DFT results

formula; space group; system; functional; remark; E − E(P4/mmm, form 1) [meV/atom]
RhPdIn2; P4/mmm, no. 123; initial space group P4/mmm, form 2; LDA (VWN); doubtful: it includes the strain energy of another functional's geometry; -3.75
Sr2AgBi; P4/mmm, no. 123; initial space group P4/mmm, form 2; RPA@r2SCAN; -; -63.42
Co2MnGa; P4/mmm, no. 123; initial space group P4/mmm, form 2; RPA@PBEsol; doubtful: it includes the strain energy of another functional's geometry; -15.59
double perovskite Sr2AlTaO6; -; -; SevenNet-l3i5 (machine-learned potential); -; -46.51